Pb2CGe in R3m, N substituting for C, 1 in 7 by GGA-PBE -> lattice parameter a 4.134 angstrom, c-axis length 21.27 angstrom, average nearest-neighbor distance at the 4-coordinate dopant site 2.440 angstrom, change in average atomic volume 0.556 %